Computed values

4H-SiC (#186), Rh in an interstitial position, 4H polytype, charge +1, spin 1, about C3v symmetry, nucleus: Si with 4 C at 1.79 to 2.04 Å and 1 Rh at 2.17 Å, 2.17 Å from the atom with the most spin, mean of 3 alike by DD-PBE0 on HSE06 geometries (remark: the ground state is unsure; the isotropic part lacks core polarization) -> isotropic hyperfine interaction with the ²⁹Si nucleus 1.76 MHz, ²⁹Si anisotropic hyperfine parameter b (with A∥ = a + 2b) 2.30 MHz